## interfacial Si occupying the In site at the Au(001)/InP(001) contact, areal density 1.43 × 10¹⁴ cm⁻²
HSE06 results
remark: a nearly equal site gives another shift; the Fermi level reaches a band edge; an idealized interface; the same calculation in r2SCAN failed its lab check on Si and Ge
change in electron barrier height upon doping: -0.58 eV

## Zr2Ag/InAs(001) interface
r²SCAN with HSE06 band edges results
remark: this method failed its lab check
Schottky barrier height for electrons: -0.45 eV
Schottky barrier height for holes: 0.70 eV

## R-3m Bi(01-12) on P4/nmm BaZrN2(001)
r²SCAN+rVV10 results
minimum atom–atom distance between film and substrate: 2.21 Å
interface dipole potential: 1.91 eV

## Pnma Cr3C2(001) on C2/c Li3TaO4(001)
r²SCAN+rVV10 with HSE06 band edges results
remark: this method failed a lab check: a barrier's change between two metals on one substrate
Schottky barrier height for electrons: 1.57 eV
Schottky barrier height for holes: 4.59 eV

## Cr(100)/1L-SnSe2 junction
r²SCAN+rVV10 with HSE06 band edges results
remark: the sheet didn't stay whole; this method failed a lab check: a barrier's change between two contacts, against spectra
Schottky barrier height for electrons: 0.325 eV
Schottky barrier height for holes: 1.11 eV

## P4/nmm HfSiS(001) grown on Pnma Cr3C(001)
r²SCAN+rVV10 results
W_sep: 2.55 J/m²
minimum atom–atom distance between film and substrate: 2.17 Å
V_CPD: 0.30 eV

## 1L-MoS2/PO2.14N0.24 interface
dielectric-dependent PBE0 results
remark: a learned potential made the glass; this method failed its lab check
calculated Eg of the dielectric: 8.677 eV

## Mo dopant on the interfacial Ni site of the NiGe(001)/Ge(001) contact, areal density 1.03 × 10¹⁴ cm⁻²
HSE06 results
remark: the Fermi level reaches a band edge; an idealized interface; the same calculation in r2SCAN failed its lab check
n-type SBH: 0.66 eV
Schottky barrier height for holes: 0.08 eV

## F-43m SiGe(110)/Pa-3 SrN2O6(110) heterostructure
r²SCAN+rVV10 with HSE06 band edges results
VBO (SiGe − SrN2O6): 4.81 eV
CBO (SiGe − SrN2O6): 0.03 eV

## F-43m GaAs(110) grown on F-43m LuNiSb(110)
r²SCAN+rVV10 results
W_sep: 1.37 J/m²
minimum atom–atom distance between film and substrate: 2.36 Å
interface dipole potential: 0.77 eV

## Ag(110)/1L-h-BN junction
r²SCAN+rVV10 results
rigid work of separation: 0.401 J/m²
monolayer–substrate separation: 3.019 Å
WF of the contact: 4.187 eV
vacuum level shift on adding the 2D layer: -0.845 eV

## BeCu/c-BN(110) interface
r²SCAN with HSE06 band edges results
remark: this method failed its lab check
Schottky barrier height for electrons: 2.87 eV
Schottky barrier height for holes: 2.92 eV